Calculated properties

Hf in place of one Co atom 2.1 Å below the Al/Co-terminated CoAl(110) surface was studied in rev-vdW-DF2 (remark: this method missed its lab check on pure metals), where its substitution energy (Hf taken from solid Hf, Co returned to ferromagnetic solid Co) equals 1.09 eV and its segregation energy (from the like site 4.1 Å deep, negative if this site is favored) equals -1.52 eV.
the aqueous cleavage of the Ti-N bond of Ti(NH2)3-NHTi(NH2)3 (a cluster model of a nitrogen-rich nitride of Ti) by F⁻ (plus 3 explicit H2O, etchant conc. 1 M, route beginning with attachment of the incoming group to the metal) was studied in PBE0-D3(BJ)/SMD//B3LYP-D4 (remark: this method missed its lab check; rough, as its top isn't a saddle; the metal has fewer neighbors than in many solids, so may react far more easily than its film; the metal may hold too few waters; ωB97M-V's barriers on metals are below measured ones; forms with a further bridge, which can be much lower, were left out), where its Gibbs energy barrier at 25 °C (largest rise from the reactants or any minimum reached first) equals 31.9 kJ/mol and its log10 of the Eyring rate per bond in s⁻¹ (25 °C, 1 mol/L of etchant) equals 7.2.
Within scalar-relativistic CCSD(T), a free pair of neutral magnesium and titanium atoms (zero of energy at infinitely separated atoms, lowest electronic state obtained) (remark: not checked against measurements) is found to have an interaction energy (1 Å apart) of 68.94 eV, an interaction energy (1.1 Å apart) of 45.60 eV, an interaction energy (1.2 Å apart) of 30.51 eV, an interaction energy (1.3 Å apart) of 20.96 eV, an interaction energy (1.4 Å apart) of 14.68 eV and an interaction energy (1.5 Å apart) of 10.55 eV.
Within B2GP-PLYP-D3(BJ)//ωB97X-D3(BJ), the gas-phase ion-pair formation e⁻ + Rh(EtCp) → Rh⁺ + EtCp⁻ + e⁻ (remark: not checked against measurements; an atom's spin-orbit lowering may be too small) is found to have a thermochemical threshold energy at 0 K of 8.85 eV.
Within LAK on r²SCAN geometries, an O atom (bonded to 4 Zn; 2.48 Å from the defect) at an O vacancy holding two H (charge +2; as one H on metal and a hydroxyl; the missing O was bonded to 1 In, 1 Ga and 2 Zn; nearest metals Ga at 1.7 Å, Zn at 2.1 Å, Zn at 2.3 Å, In at 2.8 Å and Ga at 3.5 Å) in non-crystalline In–Ga–Zn oxide with [In]:[Ga]:[Zn] = 1:3:2 (remark: such values missed their lab check; a learned potential made the glass) is found to have a quadrupole coupling C_Q of ¹⁷O of 2.91 MHz.
Within r²SCAN+rVV10, a free-standing (001) slab of tetragonal (P42/nmc) Hf<sub>0.5</sub>Zr<sub>0.5</sub>O<sub>2</sub> with 6 cation layers (Miller indices referred to a 3.6 × 3.6 × 5.2 Å cell, alternating Hf and Zr planes, 2 O replaced by NH per 26 Å² cell on each surface) (remark: not checked against measurements; it may have no barrier to the lower form; only metastable) is found to have a mean bond length in cation layer 1 (counted from the surface, mean of both faces) of 2.100 Å, a mean bond length in cation layer 2 (counted from the surface, mean of both faces) of 2.131 Å and a mean bond length in cation layer 3 (counted from the surface, mean of both faces) of 2.140 Å.
The reaction O-H* + SiMe3Cl → O-SiMe3* + HCl (first ligand exchange) on hydroxylated monoclinic HfO<sub>2</sub>(-111) surface with terminal and bridging OH densities of 2.3 and 2.3 nm⁻², respectively (cell cross-section 1.31 nm² parallel to the surface) was studied in r²SCAN+rVV10 (remark: this method missed its lab check on barriers; a lower path may exist; the saddle may be that of another motion), where its activation barrier (from an intermediate) equals 1.11 eV, its transition-state energy (relative to the separated reactants) equals 0.03 eV, its reverse barrier (from an intermediate) equals 1.65 eV and its overall barrier (largest rise from any state to a later one, desorption included) equals 1.25 eV.
Within r²SCAN, brittle cleavage parallel to the (01-12) crystallographic plane of hexagonal SiC (carborundum) (#186) (4H structure, cleaved so that each side keeps part of one atomic plane, leaving C outermost on both) (remark: not checked against measurements; this cut was chosen for its relaxed work, and a flat one may break fewer bonds) is found to have a peak traction (in rigid separation) of 76.8 GPa and an opening at the peak traction of 0.68 Å.
Within harmonic transition-state theory on rev-vdW-DF2, the dissociation of adsorbed EtCpH into adsorbed EtCp and H on Ir(111) (EtCpH: 1-ethylcyclopentadiene) (remark: this method missed its lab check on barriers) is found to have a log10 of the forward rate constant in s⁻¹ (200 °C) of 7.4, a log10 of the forward rate constant in s⁻¹ (300 °C) of 8.4, a log10 of the forward rate constant in s⁻¹ (400 °C) of 9.2, a log10 of the backward rate constant in s⁻¹ (300 °C, per site at unit coverages) of 3.7 and a log10 of the reaction probability per collision from the gas (300 °C) of 0.0.
CF<sub>2</sub> on amorphous Si<sub>2</sub>N<sub>2</sub>O with NH<sub>2</sub>, OH and NH surface densities of 1.7, 3.4 and 3.4 nm⁻² (coverage 0.85 per nm², reacted: its C on 1 N and 1 Si, inserted into a surface bond, and in the surface 1 Si-N bond opened) was studied in rev-vdW-DF2//r²SCAN+rVV10 (remark: not checked against measurements; one small patch, and a learned potential made the glass; the surface is metastable, as it has a lower form; other products may be lower), where its reactive adsorption energy from the gas (negative if exothermic) equals -2.22 eV.
polar orthorhombic (Pca21) HfO<sub>2</sub> with Sr on 3.12% of the cation sites and compensating vacancies on 1.56% of the O sites (epitaxially strained to the (111) plane of the polar phase at 0% biaxial strain, in its own lowest-energy orientation, single Hf<sub>31</sub>SrO<sub>63</sub> SQS) was studied in r²SCAN+rVV10 (remark: not checked against measurements), where its shortest edge of the pseudocubic cell equals 5.024 Å, its middle edge of the pseudocubic cell equals 5.066 Å and its longest edge of the pseudocubic cell equals 5.243 Å.
a free pair of neutral oxygen and cesium atoms (lowest electronic state found, unrestricted calculation) was studied in scalar-relativistic r²SCAN, where its net number of unpaired spins (0.5 Å apart) equals 1, its net number of unpaired spins (0.6 Å apart) equals 1, its net number of unpaired spins (0.7 Å apart) equals 1, its net number of unpaired spins (0.8 Å apart) equals 1, its net number of unpaired spins (0.9 Å apart) equals 1 and its net number of unpaired spins (1 Å apart) equals 1.
Within PBE0-D3(BJ), the gas-phase reaction TaHCl4 → TaCl3 + HCl is found to have a magnitude of the transition state's imaginary frequency of 139 cm-1, a Ta-H distance in the transition state (breaking bond) of 2.147 Å, a Ta-Cl distance in the transition state (breaking bond) of 3.224 Å and a Cl-H distance in the transition state (forming bond) of 1.391 Å.
The band of the antisymmetric Si-H stretch of SiH2 bonded to I and O (one mode per cell) at the reacting site after the step O-H* + SiH2I2 → O-SiH2I* + HI on α-cristobalite SiO<sub>2</sub>(101) slab bearing 4.9 single silanols (≡Si-OH) per square nanometer of surface (cell covering 1.6 square nanometres) was studied in GGA-PBEsol (remark: not checked against measurements; the product may have lower forms), where its infrared intensity (per cell, field normal to the surface) equals 10 km/mol.
The reaction Ge-S + H2O → Ge-OH + H-S of one molecule with one Ge-S bond in amorphous phase of GeS<sub>2</sub> (for the bond that gave the lowest TS in the search) was studied in r²SCAN on r²SCAN+rVV10 geometries (remark: barely checked against measurements; a learned potential made the glass; probably about 0.2 eV too low, to judge by coupled cluster on molecules; the attacked bond doesn't fully break), where its activation barrier (from the molecule's lowest state beside the bond) equals 1.15 eV.
the gas-phase dissociative electron attachment e⁻ + SnCl4(SMe2) → SnCl4⁻ + Me2S was studied in PBE0-D3(BJ)//ωB97X-D3(BJ) (remark: not checked against measurements), where its thermochemical threshold energy at 0 K equals -1.94 eV.
the reaction Ti(C6H6)2* → Ti(cyclo[CCHCHCHCHCH])(C6H6)* + H* on Si-terminated C54-TiSi2(111) was studied in rev-vdW-DF2, where its C-H distance in the transition state (breaking bond) equals 1.43 Å, its magnitude of the transition state's imaginary frequency (rigid slab) equals 858 cm-1, its net Bader charge on the adsorbate in the transition state equals -0.37 e and its zero-point correction to the forward barrier equals -0.17 eV.
adsorbed O<sub>2</sub> on a hydroxylated rutile SnO<sub>2</sub>(110) slab with 4.7 terminal OH and 4.7 bridging OH per square nanometre (molecular adsorbate, areal density 0.78 nm⁻²) was studied in r²SCAN+rVV10, where its deformation energy of the surface equals 0.00 eV, its deformation energy of the adsorbate equals 0.00 eV, its interaction energy of the deformed adsorbate and surface equals -0.15 eV, its nonlocal dispersion term of the adsorption energy equals -0.10 eV, its zero-point energy change on adsorption equals 0.02 eV and its highest harmonic wavenumber of the adsorbate equals 1623 cm-1.
The etch step (*N)2Si(OH)2 + H2O(g) → (*N)Si(OH)3 + *NH (H2O breaking the Si-N back bond; once the site has reacted with 1 H2O) on amorphous Si3N4 with 4.3 NH2 and 4.3 NH per nm² (at the Si that starts bonded to O at 1.63, O at 1.66, N at 1.75 and N at 1.79 Å, whose 1.75 Å bond breaks, 1.16 nm² cell) was studied in rev-vdW-DF2//r²SCAN+rVV10 (remark: r2SCAN+rVV10 missed its lab check on barriers; its edge-sharing tetrahedra may be unusually reactive; one patch of a glass that a learned potential made; one site of one small amorphous model; the surface is metastable, as it has a lower form), where its activation barrier (from the adsorbed state) equals 1.69 eV, its transition-state energy (relative to the separated reactants) equals 1.15 eV and its reverse barrier equals 0.90 eV.
Within optB88-vdW//rev-vdW-DF2, Al(C2H5)2Cp adsorbed on Al-terminated Al3Ta(110) (remark: the same calculation in rev-vdW-DF2 missed its lab check; some starts fell apart, so it may be short-lived) is found to have a formation energy (against Al(C2H5)2Cp(g)) of -0.99 eV and a formation energy (against Al(s), CH4(g) and H2(g)) of 7.43 eV.
zinc-blende-type Al<sub>0.83</sub>Sc<sub>0.17</sub>N alloyed with Gd at a cation fraction of 8.33% (fully relaxed, single Al<sub>36</sub>Sc<sub>8</sub>Gd<sub>4</sub>N<sub>48</sub> SQS) was studied in HSE06 on r²SCAN+rVV10 geometries (remark: not checked against measurements; 4f levels left out), where its highest filled level relative to the wurtzite phase's (aligned at the anions) equals -0.07 eV and its lowest empty level relative to the wurtzite phase's (aligned at the anions) equals -0.57 eV.
polar orthorhombic (Pca21) ZrO2 with Sc on 6.25% of the cation sites and F on 3.12% of the anion sites (stress-free, one quasi-random Zr30Sc2O62F2 cell, uniform polarization reversal through the tetragonal structure) was studied in r²SCAN (remark: the same calculation in r2SCAN+rVV10 missed its lab check; real films switch at far lower fields), where its intrinsic coercive field from the path's steepest slope (forward) equals 11.6 MV/cm and its intrinsic coercive field from the path's steepest slope (backward) equals 10.0 MV/cm.
tetragonal (P42/nmc) ZrO2 with Ti on 6.25% of the cation sites (clamped to the polar phase's (111) plane at +1% biaxial strain, in its own lowest orientation, one quasi-random Zr30Ti2O64 cell) was studied in r²SCAN+rVV10, where its mean Born effective charge of Ti equals 5.23 e, its mean Born effective charge of Zr equals 5.44 e and its mean Born effective charge of O equals -2.71 e.
Within GGA-PBEsol, V<sub>Ti</sub>-mediated Sn<sub>Ti</sub> diffusion in α-titanium (#194) (path: the lowest for long-range travel within one plane) is found to have a migration barrier of 0.51 eV.
An O atom (bonded to 3 In and 1 Ga; 3.80 Å from the defect) at interstitial H (charge -1; as a hydroxyl; nearest metals Zn at 2.4 Å, Zn at 2.5 Å, In at 2.6 Å, Zn at 3.0 Å and Ga at 3.4 Å) in InGaZnO<sub>4</sub> (amorphous) was studied in HSE06 on r²SCAN geometries (remark: such values missed their lab check; a learned potential made the glass; metals trap two of the electrons, and in HSE06 such forms are almost never as stable as charge +1), where its quadrupole coupling C_Q of ¹⁷O equals 3.83 MHz.
Within r²SCAN+rVV10, the coincidence interface of B20 CoSi(001) with bcc Ta(110) (matched at 6:15 surface cells, rotated by 1°, Ta strained by 2.7% and -3.2%) (remark: the same calculation in r2SCAN missed its lab check; an idealized interface; the interface was relaxed in a higher electronic state; its electronic or magnetic state is unsure) is found to have a work of adhesion of 4.41 J/m².
One impact of a neutral 5 eV F atom on bare Cu(111) surface (launched straight down at a 0 K slab, toward a spot 0.1 Å from the highest Cu atom, on a line 0.10 Å from a top Cu and 1.36 Å from another Cu 2.1 Å below the top, depths counted down from the highest host atom, negative values lying above it) was studied in r²SCAN molecular dynamics (remark: one trajectory, not a mean), where its distance from the projectile to its nearest atom (at 54.6 fs) equals 3.47 Å and its distance from the projectile to its nearest atom (at 70.7 fs) equals 3.83 Å.
Within HSE06-D3(BJ)//r²SCAN+rVV10, the etch step (*Si)3Si• + CCl4(g) → (*Si)3SiCl + CCl3(g) (the dangling bond taking Cl from CCl4) on Si(111), with one H on each top Si atom (1.15 nm² cell) (remark: not checked against measurements) is found to have an adsorption energy before reaction (negative if bound) of -0.48 eV, a reaction energy (from the separated reactants to the separated products) of -1.43 eV, a reaction energy (from the separated reactants to the adsorbed products, before desorption) of -1.76 eV and a desorption energy of the gaseous product of 0.33 eV.
dissociative electron ionisation of an isolated RuF3(NH2) molecule into RuF3⁺, neutral NH2 and 2 outgoing electrons was studied in PBE0-D3(BJ)//ωB97X-D3(BJ) (remark: not checked against measurements; a ground state's spin is unsure), where its thermochemical threshold energy at 0 K equals 13.09 eV.
the gas-phase reaction GaCl3(CO) → GaCl3 + CO was studied in a collision-limit estimate on ωB97M(2)//PBE0-D3(BJ) (remark: not checked against measurements; at the collision or kT/h limit), where its log10 of an upper bound on the high-pressure rate constant in s⁻¹ (200 °C) equals 13.0.
Within PBE0-D3(BJ)//ωB97X-D3(BJ), the removal of one fluorine atom from an isolated SOF<sub>4</sub> molecule to leave SOF<sub>3</sub> (remark: not checked against measurements) is found to have a bond dissociation energy at 0 K of 3.52 eV.
Within r²SCAN, an O atom (bonded to 3 Ga at 1.84 to 1.90 Å) in amorphous Ga2O3 (defect-free, quenched sample 4) (remark: such values missed their lab check; a learned potential made the glass) is found to have a quadrupole coupling C_Q of ¹⁷O of 6.15 MHz and a field-gradient asymmetry η of 0.18.